First-principles data

Crystal  Symmetry  Case  Method  Remark  Result  observed
tetragonal Ta$_2$SbAsO$_{10}$  P$\bar{4}$  -  rMS-RPBEl  -  computed bandgap energy 2.59 eV  -
Ag2FeInO4  C2/m  -  MACE-MPA-0 (machine-learned potential)  -  G$_{Hill}$ 36.84 GPa; aggregate Young's modulus Y (VRH) 99.88 GPa; maximum phonon frequency at Γ (simulation cell) 567.8 cm^-1; ν$_{VRH}$ 0.356; polycrystalline P-wave velocity 4.990 km/s; polycrystalline shear wave velocity 2.362 km/s  -
cubic GaSb  -  -1.5% (110) biaxial strain  DFT-PBEsol  -  wavenumber of the lowest-lying optical phonon at the Brillouin zone centre (negative if imaginary) 223.1 cm^-1; mean κ$_{lat}$ (T = 300 K) 31.77 W m-1 K-1; lattice thermal conductivity (κ$_{xx}$ + κ$_{yy}$ + κ$_{zz}$)/3 at 300 K with one isotope per element 32.68 W m-1 K-1  unstrained GaSb (zincblende, F-43m): thermal conductivity = 0.35 W/(cm K) (300 K)
SnGe2Si5  P3m1  -  DFT (LDA)  without LO-TO splitting  top zone-centre optical mode 481 cm^-1  -
hexagonal GeC  P$\bar{6}$m2  -3% (0001) biaxial strain  TM  -  E$_{strained}$ − E$_{unstrained}$ 34.99 meV/atom; mean in-plane stress (negative in compression) -15.94 GPa  -
V6RuMo  P4/mmm  -  DFT-PBEsol  -  room-temperature resistivity 9.7 micro-ohm cm  -
tetragonal TiHfTe$_4$  I$\bar{4}$m2  -  DFT-PBEsol  -  average DOS within approximately ±0.4 eV of the Fermi level 0.615 states/eV per atom; G$_{Hill}$ 26.70 GPa; aggregate Young's modulus Y (VRH) 64.70 GPa; maximum phonon frequency at Γ (simulation cell) 205.9 cm^-1; ν$_{VRH}$ 0.212; polycrystalline P-wave velocity 3.162 km/s  -
hexagonal SnLu$_4$C$_2$As  P$\bar{6}$m2  -  DFT-PBEsol  -  volume per atom 19.0 A^3/atom  -